Relaxed structures from a DFT study of these cases:
- bis(ethylcyclopentadienyl)ruthenium adsorbed on bare amorphous HfO2
- the reaction Ru(EtCp)2 → Ru(EtCp)* + EtCp* (Ru(EtCp)2 = bis(ethylcyclopentadienyl)ruthenium) on bare amorphous HfO2

They can include metastable forms and reference structures, such as a clean host or a free molecule. Learned potentials proposed many of the starting structures, and made any amorphous part.

A slab (C14H24Hf28O59Ru), relaxed in r2SCAN+rVV10 with the first 49 atoms held:
126
Lattice="11.0452 0 0 -0.3012 10.8186 0 0 0 32.5" pbc="T T F"
H 3.936 6.808 6
O 4.147 7.473 6.655
H 0.503 1.544 7.021
H 2.618 3.776 7.005
O 1.034 0.885 7.479
O 1.971 3.436 7.627
H 6.892 8.544 7.691
O 1.544 9.102 7.869
O 9.528 8.735 8.066
Hf 3.057 7.979 8.209
H 4.377 10.627 8.22
O 2.018 6.307 8.3
O 4.565 9.685 8.312
O 6.901 8.257 8.61
Hf -0.088 9.996 8.559
O 10.165 4.413 8.75
Hf 2.333 1.742 8.914
O 4.261 1.958 8.916
Hf 1.026 4.792 8.981
H 6.879 6.044 8.958
O 9.872 0.572 9.287
O 6.962 5.309 9.578
O 7.571 2.533 9.751
Hf 8.725 8.243 9.782
O 1.72 0.124 9.932
Hf 5.617 9.168 10.042
O 1.548 3.061 10.13
Hf 8.717 4.309 10.109
O 3.958 7.954 10.117
Hf 5.618 2.347 10.356
O 9.403 6.454 10.389
O 10.53 9.066 10.431
O 5.564 0.263 10.567
Hf 8.797 1.012 10.78
O 7.66 9.826 10.836
O 0.983 5.385 10.872
O 5.046 4.194 10.951
O 6.887 7.56 10.973
O 9.74 2.813 11.216
Hf 6.206 5.764 11.69
O 1.466 8.172 11.661
Hf 0.733 10.249 11.7
Hf -0.152 6.857 11.828
Hf 0.517 3.438 11.92
O 7.726 4.499 11.956
O 4.279 2.079 12.061
O 6.846 1.814 12.203
Hf 3.387 7.977 12.179
O 5.192 9.052 12.168
O 9.929 0.178 12.286
O 4.163 6.134 12.322
O 0.985 1.484 12.367
O 2.808 10.197 12.525
Hf 5.147 0.297 12.63
O 10.327 5.072 12.616
Hf 4.008 3.964 12.756
Hf 7.388 8.713 12.752
O 9.423 8.072 12.862
O 2.032 4.105 13.143
O 6.762 6.89 13.419
Hf 7.436 3.108 13.649
O 5.761 4.42 13.647
O 6.683 10.438 13.573
O 0.45 9.909 13.734
Hf 10.718 1.032 14.012
O 0.503 6.857 14.003
O 10.956 3.118 14.137
O 3.049 8.143 14.263
O 8.734 1.652 14.424
O 4.471 0.228 14.506
O 3.795 2.866 14.575
Hf 10.393 5.149 14.602
O 8.411 4.699 14.674
Hf 10.25 8.558 14.815
Hf 2.306 10.119 14.759
Hf 1.899 3.239 14.988
O 7.929 8.657 14.953
O 1.501 1.246 15.09
O 6.288 2.485 15.215
O 3.469 5.299 15.237
Hf 7.577 6.502 15.199
Hf 7.629 10.766 15.278
O 9.665 10.445 15.439
Hf 2.119 6.737 15.459
O 9.574 6.774 15.686
Hf 5.069 4.172 15.798
O 0.939 4.874 15.804
O 1.039 8.68 15.908
Hf 4.893 1.097 16.269
O 6.331 5.632 16.35
O 3.005 10.645 16.647
O 6.589 0.144 16.679
O 4.467 2.847 17.136
H 5.841 8.345 17.26
H 3.103 8.719 17.261
H 10.73 0.957 17.675
C 3.106 7.714 17.679
C 2.066 6.715 17.804
H 0.998 6.913 17.828
Ru 1.389 9.767 17.837
H 2.175 2.219 18.197
C 4.308 7.157 18.151
C 5.606 7.892 18.233
H 9.645 9.221 18.171
C 0.16 0.265 18.354
C 2.683 5.567 18.363
H 6.408 7.186 18.465
H 2.178 4.637 18.578
C 4.037 5.837 18.568
C 10.484 9.732 18.624
H 4.771 5.142 18.953
H 4.768 9.716 19.046
C 1.316 0.545 19.172
C 2.042 1.847 19.22
C 5.567 9.009 19.279
H 6.509 9.56 19.306
H 4.031 1.02 19.452
C 0.343 9.168 19.57
H 1.403 2.577 19.733
H 3.913 2.738 19.826
C 3.396 1.783 19.91
C 1.32 10.175 19.905
H 0.319 8.159 19.952
H 5.37 8.599 20.272
H 2.151 10.044 20.581
H 3.287 1.535 20.967
